We ran DD-PBE0 on HSE06 geometries on interstitial H (Hᵢ) in cubic yttria (charge 0, spin 1/2, about C3 symmetry, nucleus: Y with 6 O at 2.25 to 2.33 Å, 4.2 Å from the atom with the most spin, mean of 3 alike) (remark: this charge is never the stable one) and found that its Voronoi spin population of the atom is 0.000 electrons.

We ran B2GP-PLYP-D3(BJ)//ωB97X-D3(BJ) on the gas-phase electron-impact dissociative ionization H₃PO₄ + e⁻ → OH⁺ + PO(OH)₂ + 2e⁻ (parent molecule: phosphoric acid) (remark: not checked against measurements) and found that its Eth (thermochemical, 0 K) is 18.01 eV.